Calculated properties

Within PBEsol, TaNb$_2$VO$_{10}$ (Pm) (at 4 GPa) (remark: doubtful) is found to have an electron effective mass m* of 2.00 m_0.
Mg$_3$Mn$_4$O$_7$ (Immm) (-3.6% biaxial strain in the (100) plane) was studied in rigid-ion Morse (force field), where its elastic strain energy equals 25.42 meV/atom and its mean in-plane stress σ$_∥$ (positive = tensile) equals -11.43 GPa.
InN (Pa$\bar{3}$) was studied in CHGNet 0.3.0 (machine-learned potential), where its softest optical mode frequency at q = 0 (negative if unstable) equals 48.72 cm^-1.
IrCu3 (I4/mmm) was studied in PET-OMat-S (machine-learned potential), where its softest optical mode frequency at q = 0 (negative if unstable) equals 138.2 cm^-1.
Hf$_2$SnSiO$_8$ (I$\bar{4}$m2) was studied in HSE06@PBE, where its computed electronic band gap equals 5.13 eV.
Nb$_2$MoVO$_8$ (Cmm2) was studied in PBEsol (remark: not the ground state), where its N(E) within ~0.4 eV of E$_F$ equals 0.413 states/eV per atom, its spin polarization near E$_F$ equals 13.52 % and its maximum local spin moment equals 1.108 Bohr magnetons.
FeCoPt2 (I-4m2) was studied in r²SCAN, where its magnetization M equals 1.47 μB per atom.
Within PET-OMAD-S (machine-learned potential), Si3C2Ge (P3m1) is found to have an atomic volume of 13.0 Å³ per atom.
HfSnS$_3$Se (P3m1) (+1.2% uniaxial strain along [1-100]) was studied in rev-vdW-DF2, where its lattice parameter a equals 3.715 Å, its c equals 11.87 Å, its ρ equals 5.567 g/cm3, its average distance from each atom to its closest neighbor equals 2.591 Å, its d$_{min}$(S–first shell) equals 2.548 Å and its largest S–ligand distance in the first coordination shell equals 2.610 Å.
AuCu3-type LuGa$_3$ (+1.5% uniaxial strain along [111]) was studied in PET-OMat-S (machine-learned potential) (remark: without LO-TO splitting), where its highest-frequency Γ mode without LO–TO splitting equals 170 cm^-1.
TiNi6Ge3Si3 (P-6m2) was studied in PET-OMat-S (machine-learned potential), where its bulk modulus B$_0$ equals 157 GPa.
Within PBE, Y4CdAs4S (R3m) (-1% uniaxial strain along [0001]) is found to have a mean transverse strain ε$_{trans}$ of 0.416 %.
Within vdW-DF-cx, Ti$_3$MoSi$_4$ (Pmmm) (-1.5% biaxial strain in the (010) plane) is found to have a computed electronic band gap of 0.00 eV.
Ag$_4$PdCuSn$_2$ (Pm) (+0.75% biaxial strain in the (001) plane) was studied in PBEsol, where its atomic volume equals 17.1 Å³ per atom.
Ga$_3$Al$_3$AsP$_5$ (P1) was studied in GFN1-xTB (tight binding), where its modulus of rigidity (Hill average) equals 35.77 GPa, its Hill-averaged Young's modulus equals 90.34 GPa, its ν$_H$ equals 0.263, its empirically predicted hardness H$_V$ equals 5.402 GPa, its speed of sound (longitudinal, polycrystalline) equals 5.829 km/s and its polycrystalline shear wave velocity equals 3.307 km/s.
Sc$_4$InGaN$_6$ (Pm) was studied in PBEsol (remark: doubtful), where its average electronic part of the relative permittivity equals 9.506.